First-principles data

formula; method; remark; result
reaction Ta((CH3)3CN)(CH3NCH2)(N(CH3)2)2* → Ta((CH3)3CN)(N(CH3)2)2* + CH3NCH2* on Si-terminated TaSi2(10-12); rev-vdW-DF2; -; "tantalum-nitrogen distance in the activated complex (bond being broken) 3.40 Å; magnitude of the TS imaginary frequency with the slab atoms held fixed 99 cm^-1; transition-state net Bader charge of the adsorbate -0.95 e; ZPE correction to Ea,fwd -0.01 eV"
reaction Ta((CH3)3CN)(N(CH3)2)(NH2)* + H* → Ta((CH3)3CN)(NH2)* + HN(CH3)2* on N-terminated ε-TaN(10-11); rev-vdW-DF2; "the saddle is only one stage's, and another may be higher; a much lower path may exist; DFT didn't follow the whole path"; "tantalum-nitrogen distance in the activated complex (bond being broken) 2.12 Å; transition-state N–H distance for the bond being formed 1.51 Å; magnitude of the TS imaginary frequency with the slab atoms held fixed 953 cm^-1; transition-state net Bader charge of the adsorbate 0.00 e; ZPE correction to Ea,fwd -0.02 eV"
reaction Ta((CH3)3CN)(N(CH3)2)3* + H* → Ta((CH3)3CN)(N(CH3)2)2* + HN(CH3)2* on Al-terminated Al3Ta(110); rev-vdW-DF2; -; "tantalum-nitrogen distance in the activated complex (bond being broken) 3.77 Å; transition-state N–H distance for the bond being formed 1.53 Å; magnitude of the TS imaginary frequency with the slab atoms held fixed 1072 cm^-1; ZPE correction to Ea,fwd -0.11 eV"